Simulation summary

Within GGA-PBEsol, tetragonal ordered RbCl0.5Br0.5 [P4/mmm] (+3% biaxial strain parallel to (001)) is found to have a mean electronic relative permittivity of 2.681, a long-wavelength refractive index (mean over directions) of 1.637 and a birefringence (extraordinary less ordinary index) of -0.009.